DFT results

With r2SCAN meta-GGA, we obtain for ordered Si2.5Ge0.5N4 (space group Cc, monoclinic) (remark: doubtful: it includes the strain energy of another functional's geometry) an energy of formation of -1.14 eV per atom. Calculations on NbSiC2 (space group R3m) with rev-vdW-DF2 (remark: without LO-TO splitting) yield a top optical phonon of 855 cm⁻¹. Calculations on Hg3 S1 Te2 (space group P3m1, trigonal) with r2SCAN meta-GGA yield a volume of 32.4 Å³ per atom. Calculations on Ba1 Cu2 P2 Sn1 (space group P-3m1, trigonal) with HSE06 hybrid DFT (remark: doubtful: it includes the strain energy of another functional's geometry) yield an energy of formation of -0.38 eV per atom. With DFT (PBEsol), we obtain for V2GeO6 (space group C2/m) (spins ferromagnetic) a net moment of 0.22 μB per atom. Calculations on Mo1 Se8 Ti2 Zr1 (space group C2/m, monoclinic) with HSE06 hybrid DFT (remark: doubtful: it includes the strain energy of another functional's geometry) yield an energy of formation of -1.11 eV per atom. With DFT (PBEsol), we obtain for Cl1 F6 K1 (space group R-3m, rhombohedral) (biaxially strained by -0.8% in the (11-20) plane) a volume of 15.2 Å³ per atom. With TPSS, we obtain for Ir1 Ti1 (space group P4/mmm, tetragonal) (uniaxial strain ε = -0.8% along [001]) a density of states within about 0.2 eV of the Fermi level of 0.992 states/eV per atom, a mean Fermi velocity of 4.206 10⁵ m/s and a uniaxial stress, positive in tension of -1.877 GPa.